DFT results

| compound | symmetry | method | volume per atom [Å³ per atom] |
|---|---|---|---|
| Cu₃Si₃B₂ | P-1 | DFT (r2SCAN) | 13.1 |
| Mn3PdGa8 | P4/mmm | DFT (r2SCAN) | 16.8 |